First-principles data

According to DD-PBE0 on HSE06 geometries, Cl on O's site next to La on Zr's site in monoclinic ZrO2 (P21/c) (charge -1, spin 1/2, on the O site with 3 Zr at a mean 2.09 Å, about C1 symmetry) has a spin population summed over all Cl atoms of 0.01 electrons, a spin population summed over all La atoms of 0.00 electrons, a spin population summed over all O atoms of 0.28 electrons and a spin population summed over all Zr atoms of 0.70 electrons.